First-principles data

Calculations on a surface N atom (bonded to 3 Si, and to W of the adsorbate; 1.5 Å below the adsorbate-free surface's top heavy atom) beside intact adsorbed WF6 on a-Si3N4 with 4.3 NH2 sites and 4.3 NH sites per nm² of surface (adsorbed at an areal density of 0.86/nm²) with HSE06 ΔSCF on r2SCAN+rVV10 geometries (remark: its lab check passed, but had no case like this; one small patch, and a learned potential made the glass; the surface is metastable, as it has a lower form; partly dissociated, with a bond stretched by over 18%) yield a N 1s BE (vs. E_vac of the adsorbate-free surface, one-point calibration to experiment) of 402.41 eV and a N 1s binding energy shift relative to the substrate peak of 1.33 eV.
With PBEsol ΔSCF on r2SCAN+rVV10 geometries, we obtain for an N atom (in a molecule with no bond to the surface; bonded to 3 C; accepting an H bond from O) of intact adsorbed NEt3 on α-cristobalite SiO2 (101) with silanol number αOH = 4.9 nm⁻² (single silanols) (adsorbed at an areal density of 0.61/nm²) (remark: its lab check passed, but had no case like this) a N 1s BE (vs. E_vac of the adsorbate-free surface, one-point calibration to experiment) of 405.31 eV.